Computed values

[GGA-PBEsol] FeB-type YPt: density = 11.03 g/cm^3, mean nearest-neighbour distance = 2.851 Å, cell length a = 6.918 Å, b-axis length = 4.490 Å, unit cell dimension c = 5.503 Å, mean distance d_avg of the 2 nearest atoms from the Pt site = 2.859 Å